Computed values

crystal  case  method  longest C-N bond length within the adsorbate [Å]
Cu(iPr-amd) adsorbed on Al/Cu-terminated θ-CuAl2(101)  iPr-amd: N,N'-diisopropylacetamidinate  rev-vdW-DF2  1.51